Calculated properties

Si, F in an interstitial position adjacent to an As substitutional, charge +1, spin 1/2, about Cs symmetry, nucleus: Si with 4 Si at 2.32 to 2.35 Å, 2.32 Å from the atom with the most spin, mean of 2 alike | HSE06 hybrid DFT (remark: this charge is never the stable one; probably depends on the cell's size; the isotropic part lacks core polarization) | smallest-magnitude principal value of the ²⁹Si hyperfine tensor: -33.4 MHz | median-magnitude eigenvalue of A(²⁹Si): -34.4 MHz | ²⁹Si HF tensor principal value A<sub>ii</sub> (largest in magnitude): -41.3 MHz
4H-SiC in P6<sub>3</sub>mc, H in an interstitial position adjacent to an O substitutional on C, 4H polytype, charge 0, spin 1/2, on the quasi-cubic site of C, about C1 symmetry, nucleus: Si with 4 C at 1.88 to 1.89 Å, 2.96 Å from the atom with the most spin | HSE06 hybrid DFT (remark: this charge is never the stable one; rough, as it's sensitive to the k-mesh; the isotropic part lacks core polarization) | smallest-magnitude principal value of the ²⁹Si hyperfine tensor: -17.2 MHz | median-magnitude eigenvalue of A(²⁹Si): -18.2 MHz | ²⁹Si HF tensor principal value A<sub>ii</sub> (largest in magnitude): -23.9 MHz
beta-Si3N4 in P63/m, Au on Si's site, charge -2, spin 1/2, about C1 symmetry, nucleus: Si with 4 N at 1.66 to 1.75 Å, 3.17 Å from the atom with the most spin | HSE06 hybrid DFT (remark: the isotropic part lacks core polarization) | smallest-magnitude principal value of the ²⁹Si hyperfine tensor: 10.1 MHz | median-magnitude eigenvalue of A(²⁹Si): 13.3 MHz | ²⁹Si HF tensor principal value A<sub>ii</sub> (largest in magnitude): 14.1 MHz